Computed values

Crystal & Symmetry & Case & Theory & Remark & Result \\
\hline
β-Ga2O3 & C2/m & P on O's site, on the O site with 3 Ga neighbours at a mean 1.91 Å, net spin 0 μB at charge +1 and 1 μB at charge 0, in a metastable form at charge +1 & HISS + one-dimensional multiphonon theory with HSE06 coupling & a lower electronic state was found; one charge is never the lowest (negative U); one vibration describes it poorly; from an extrapolated curve; other routes probably dominate; such values missed their lab check badly, and real capture can be far faster & direct NMP electron capture cross section, 300 K, charge state +1 2e-19 cm² \\
hafnium zirconate (HfZrO$_{4}$) & Pc, No. 7 & N$_{\mathrm{O}}$ defect, O site, 2 Hf + 1 Zr neighbours at a mean 2.11 Å, net moment 1 μB at charge +2 and 0 μB at charge +1, metastable form at charge +1 & r2SCAN + one-dimensional multiphonon theory with HSE06 coupling & other routes probably dominate; such values missed their lab check badly, and real capture can be far faster & direct NMP electron capture cross section, 300 K, charge state +2 6.7e-23 cm² \\
monoclinic zirconium(IV) oxide & P2$_{1}$/c, No. 14 & Ta$_{\mathrm{Zr}}$ defect, net magnetization 0 μB (q = +1), 1 μB (q = 0) & DD-r2SCAN + one-dimensional multiphonon theory with HSE06 coupling & from an extrapolated curve; near or past the s-wave limit, so it only shows fast capture; such values missed their lab check badly, and real capture can be far faster & direct NMP electron capture cross section, 300 K, charge state +1 3.6e-13 cm² \\
wurtzite zinc monoxide & - & Ag$_{\mathrm{Zn}}$-v$_{\mathrm{Zn}}$, net magnetization 0 μB (q = -1), 1 μB (q = -2) & r2SCAN + one-dimensional multiphonon theory with HSE06 coupling & from an extrapolated curve; other routes probably dominate; depends on where the coupling is taken; such values missed their lab check badly, and real capture can be far faster & direct multiphonon-emission cross section for valence-band hole capture at 300 K, q = -2 1.9e-14 cm² \\